When K<sub>2</sub>Al<sub>2</sub>As<sub>2</sub>O<sub>7</sub> in R-3m is calculated with r2SCAN+rVV10, the net magnetization is 0.0 μ_B/atom.

We ran DFT (r2SCAN) on SrNi2Sb2 in I4/mmm and found that its net magnetization is 0.0 μ_B/atom.

When NaLi<sub>2</sub>Sb in Fm-3m is calculated with DFT (r2SCAN), the net magnetization is 0.0 μ_B/atom.

We ran r2SCAN+rVV10 on KLi5Se3 in P3m1 and found that its net magnetization is 0.0 μ_B/atom.

When LuSc(BO<sub>3</sub>)<sub>2</sub> in P2/c is calculated with DFT (r2SCAN), the net magnetization is 0.0 μ_B/atom.

When CuTlGa<sub>3</sub> in P4/nmm is calculated with DFT (r2SCAN), the net magnetization is 0.0 μ_B/atom.

We ran DFT (r2SCAN) on CuScSeS in P3m1 and found that its net magnetization is 0.0 μ_B/atom.

We ran DFT (r2SCAN) on Pd<sub>4</sub>In<sub>2</sub>S in P4/mmm and found that its net magnetization is 0.0 μ_B/atom.